Computed values

With DFT-r2SCAN, we obtain for antiperovskite Na₃OI a lattice thermal conductivity along a at 300 K by the Boltzmann equation in r2SCAN of 2.33 W/(m K), a lattice thermal conductivity along b at 300 K by the Boltzmann equation in r2SCAN of 2.33 W/(m K), a lattice thermal conductivity along c at 300 K by the Boltzmann equation in r2SCAN of 2.33 W/(m K), a free path beyond which half of the heat is carried at 300 K by the Boltzmann equation in r2SCAN of 9.0 nm, a mean lattice thermal conductivity with one isotope of each element at 300 K by the Boltzmann equation in r2SCAN of 2.33 W/(m K) and a share of the heat-carrying phonons' scattering that is by four-phonon collisions at 300 K by the Boltzmann equation in r2SCAN of 16.2 %.